First-principles data

Task: estimate the SevenNet-0 (machine-learned potential) result for TiVC₂ (#160).
Answer: shear modulus (Hill average) 108.0 GPa, Young's modulus (Hill average) 287.1 GPa, elastic constant C11 407.4 GPa, elastic constant C12 185.8 GPa, elastic constant C13 204.9 GPa and elastic constant C33 548.0 GPa

Task: estimate the r2SCAN result for Sc₂O₂S (#164) (remark: without LO-TO splitting).
Answer: highest zone-center phonon 517 cm-1

Q: What does LDA give for MgSc₂Hf (#123)?
A: The lowest optical phonon at the zone centre (negative if imaginary) is 131.2 cm⁻¹.

Task: estimate the r2SCAN result for HZnOF (#62).
Answer: formation energy -1.8 eV/atom

Q: What does PBEsol give for Hf₂Nb₂CN₃ (#99)?
A: The lowest optical phonon at the zone centre (negative if imaginary) is 112.7 cm⁻¹.

Q: What does PET-OMat-S (machine-learned potential) give for ZrNb₃C₃ (#160)?
A: The formation energy is -0.5 eV/atom.

Q: What does r2SCAN give for Sc2HfN (Immm) (-2.4% biaxial strain in the (001) plane)?
A: The lattice constant a is 3.224 Å, the lattice constant b is 4.273 Å, the lattice constant c is 10.17 Å, the density is 6.691 g/cm³, the mean distance to the nearest neighbour is 2.185 Å and the shortest distance from N to its first shell of neighbours is 2.137 Å.

Q: What does PBEsol give for V₂Ru₂Pt₃Au (#69)?
A: The Poisson's ratio (Hill average) is 0.279, the longitudinal speed of sound in a polycrystal is 5.416 km/s, the transverse speed of sound in a polycrystal is 2.997 km/s and the elastic Debye temperature is 410.6 K.